Computed values

Crystal, System, Functional, Remark, Thermodynamic transition level ε(-1/-2) relative to the valence band maximum of amorphous Al2O3 [eV], CTL (-1/-2) depth below the a-Al2O3 CBM [eV]
O_i point defect near the interface of a-ZrO2 on a-Al2O3, "3.2 Å into the amorphous ZrO2 from interface 2, bonded to 2 O at charge +2, bonded to 3 Zr at charge -2", hybrid DFT (HSE06), one site in one model; a metastable level; the defect moves or rebonds away from this site; its depth differs with its charge; this method missed its lab check, 1.20, 4.24